Computed values

r²SCAN+rVV10 predicts that TbAl3Cl12 (#151) has an in-plane (ab) hole effective mass of 33 m_0.
r²SCAN+U predicts that Mg3Cr4(PO4)6 (#2) has a Pugh ratio (K/G) of 1.82, a longitudinal acoustic velocity of 8.20 km s⁻¹, a shear-wave speed cs of 4.62 km s⁻¹, a mean sound velocity vm of 5.14 km s⁻¹, a Debye temperature of 693 K and a κL,min of 2.0 W m-1 K-1.
r²SCAN+U+rVV10 predicts that Mn2Sb3O6Cl (#13) has a theoretical band gap of 2.5 eV.
r2SCAN predicts that Mg3IrH5 (C2) has a formation enthalpy of -0.4 eV per atom.